First-principles data

r²SCAN+rVV10 predicts that Ca3Y3MnSe8 (R-3m, #166) has a formation energy per atom of -2.04 eV per atom.

r²SCAN predicts that La4CoAg (C2/c, #15) has a formation energy per atom of -0.07 eV per atom.